Simulation summary

adsorbed Au monomer on ML 1T-PtSe2, no chemical reaction with the support
functional: GGA-PBEsol
remark: the same calculation in r2SCAN+rVV10 missed its lab check
binding energy against the free atom (positive if bound): 1.70 eV

single Ti adatom on hydroxylated monoclinic HfO2(-111), with 2.3 terminal OH and 2.3 bridging OH per nm², incl. any reaction with the surface
functional: rev-vdW-DF2
remark: the same calculation in r2SCAN+rVV10 missed its lab check; may include a change of the surface itself; it reacts with the surface, and a lower structure may well be missing
binding energy against the free atom (positive if bound): 2.58 eV